Calculated properties

At the CAM-B3LYP level, triclinic Sc4La3BiO12 (P1, No. 1) (-2% isotropic strain within the (001) plane) shows a computed energy gap of 7.57 eV. At the PBEsol level, triclinic LiC2HO2 (P-1, No. 2) (+3% strain along [100], no Poisson relaxation) shows a computed energy gap of 3.15 eV. According to r2SCAN, rhombohedral Y3MoO6 (R-3, No. 148) has a computed energy gap of 1.76 eV. At the LDA level, orthorhombic SrMg2Ti2O7 (Imm2, No. 44) shows a computed energy gap of 2.11 eV. According to DD-PBE0, Mg2HfO4 (Fd-3m) (at 8 GPa) has a computed energy gap of 7.36 eV. According to B3LYP, MoVTe4 (P-6m2) (remark: doubtful) has a computed energy gap of 0.93 eV. According to GLLB-SC, AlSb (uniaxially strained by -2% along [111]) has a computed energy gap of 1.80 eV. As measured, unstrained AlSb (F-43m) has a band gap of 1.6 eV (300 K). At the HSE06 level, tetragonal AgMg2GaS4 (I-42m, No. 121) (lattice parameters set to AgCd2GaS4 values) shows a computed energy gap of 3.07 eV. According to r2SCAN+D3(BJ), tetragonal OsO4 (I-42m, No. 121) (under an applied pressure of 6 GPa) (remark: doubtful: two programs disagree under rVV10) has a computed energy gap of 3.25 eV. At the HSE06 level, hexagonal NaCaAt3 (P63/mmc, No. 194) (under an applied pressure of 3 GPa) shows a computed energy gap of 2.30 eV. At the SCAN level, Ru3Mo3Al2 (R32) shows a computed energy gap of 0.00 eV. At the PBEsol level, tetragonal La2AlCd (P4/mmm, No. 123) (lattice parameters set to La2InCd values) shows a computed energy gap of 0.00 eV. According to WC, hexagonal BaCdSn (P63/mmc, No. 194) has a computed energy gap of 0.00 eV. According to HSE06, rhombohedral ordered Ga0.5Al0.5Sb (R3m, No. 160) has a computed energy gap of 0.97 eV. At the HSE06 level, monoclinic SrO2 (C2/c, No. 15) shows a computed energy gap of 5.12 eV. According to HSE06, orthorhombic TiHf2NbC4 (Pmm2, No. 25) has a computed energy gap of 0.00 eV.